Simulation summary

[r2SCAN] InAlWO₆ (No. 163): harmonic mean of the directional hole effective masses = 1.770 mₑ
[PBEsol] ordered Na₀.₇₅Li₀.₂₅Br (No. 221): harmonic mean of the directional hole effective masses = 0.925 mₑ, GH = 13.22 GPa, E_VRH = 33.27 GPa, highest phonon frequency at q = 0 for the cell used in the calculation = 176.1 1/cm, ν (Hill average) = 0.259, longitudinal acoustic velocity (polycrystalline average) = 3.496 km s⁻¹
[r²SCAN+D3(BJ)+SOC] Li₃H₂F (No. 164): harmonic mean of the directional hole effective masses = 1.119 mₑ
[r2SCAN] KGaGe (P63/mmc): harmonic mean of the directional hole effective masses = 0.072 mₑ
[r²SCAN+D3(BJ)] strontium zinc oxide (No. 152): harmonic mean of the directional hole effective masses = 2.519 mₑ, highest phonon frequency at q = 0 for the cell used in the calculation = 651.7 1/cm
[AM05] Ag2CdSnBr6 (R3): harmonic mean of the directional hole effective masses = 1.056 mₑ
[TASK] CaZrRhAl (No. 216) (remark: doubtful): harmonic mean of the directional hole effective masses = 0.742 mₑ
[MGGAC] CdHg3H4Br4 (P1): harmonic mean of the directional hole effective masses = 5.151 mₑ
[PBEsol+U] Cs₅AuO₂Te (No. 123) (remark: doubtful): harmonic mean of the directional hole effective masses = 1.665 mₑ
[LDA] MgGa₂SnN₄ (No. 25) (remark: doubtful): harmonic mean of the directional hole effective masses = 1.217 mₑ
[PBEsol] yttrium fluoroselenide (No. 129): harmonic mean of the directional hole effective masses = 0.411 mₑ, GH = 54.92 GPa, E_VRH = 139.6 GPa, C11 = 168.1 GPa, C12 = 72.08 GPa
[rev-vdW-DF2] AgCuZnSiTe₂Se₂ (No. 1): harmonic mean of the directional hole effective masses = 0.228 mₑ
[r2SCAN] ordered Ga₀.₅Al₀.₅BN₂ (No. 6): harmonic mean of the directional hole effective masses = 0.745 mₑ
[r2SCAN] BeAlGaTe3Se (P1): harmonic mean of the directional hole effective masses = 0.330 mₑ, highest phonon frequency at q = 0 for the cell used in the calculation = 454.9 1/cm, formation energy referenced to the P1 phases of BeAl₂Te₃Se and BeGa₂Te₃Se = 2.007 meV/atom
[r2SCAN] Na₂MoO₂Se₂ (No. 15) (remark: doubtful): harmonic mean of the directional hole effective masses = 1.308 mₑ
[LDA] KAgAl₂S₄ (No. 121) (remark: doubtful): harmonic mean of the directional hole effective masses = 1.935 mₑ
[r2SCAN] NaAg₂Cl₃ (No. 71) (remark: doubtful): harmonic mean of the directional hole effective masses = 1.267 mₑ
[HSE06] Mg₂ZnCd₃Se₃Te₃ (No. 8): harmonic mean of the directional hole effective masses = 0.302 mₑ, formation energy referenced to the R3m phases of MgCdSeTe and ZnCdSeTe = 0.370 meV/atom
[PBEsol] Cs₂GeCl₂I₂ (No. 139): harmonic mean of the directional hole effective masses = 0.311 mₑ, GH = 6.56 GPa, E_VRH = 17.43 GPa, C11 = 39.25 GPa, C12 = 14.35 GPa
[HSE06] K₄AgCl₅ (No. 166) (remark: doubtful): harmonic mean of the directional hole effective masses = 2.361 mₑ
[WC] lithium thioindate (No. 164): harmonic mean of the directional hole effective masses = 0.587 mₑ
[HSE06] ZnTaVO₆ (No. 1) (remark: doubtful): harmonic mean of the directional hole effective masses = 3.066 mₑ
[GLLB-SC] Be₂C₃ (No. 58): harmonic mean of the directional hole effective masses = 0.924 mₑ
[mBEEF] RbScCdF₆ (No. 149) (remark: doubtful): harmonic mean of the directional hole effective masses = 8.550 mₑ